Crystal  System  Functional  Remark  Zn 2p3/2 CLS relative to the substrate component [eV]  Initial-state part of BE(Zn 2p3/2) − BE(substrate Zn 2p3/2) [eV]
hydroxylated wurtzite ZnO(0001) with a bridging OH density of 5.6 × 10¹⁴ cm⁻²  surface Zn atom (bonded to 4 O; 1.3 Å below the adsorbate-free surface's top heavy atom) beside the adsorbed product of the step OH* + H2O2 → OOH* + H2O, coverage 0.92 per nm²  r²SCAN ΔSCF on r²SCAN+rVV10 geometries  the slab has an unscreened polarization field; the slab's own field lowers the top's lines by roughly 0.2 eV against the substrate's; the product may have lower forms  0.68  0.46